First-principles data

| compound | functional | I-Si separation at the saddle point for the dissociating bond [Å] | magnitude of the TS imaginary frequency with the slab atoms held fixed [cm⁻¹] | net QTAIM charge on the adsorbate in the transition state [e] | zero-point vibrational energy correction to the forward reaction barrier [eV] |
|---|---|---|---|---|---|
| cyclo[CH(SiI)CHCHCHCH]* → cyclo[CH(Si)CHCHCHCH]* + I* on the Si-terminated (111) surface of CoSi2 | rev-vdW-DF2 | 3.34 | 8 | -0.03 | -0.03 |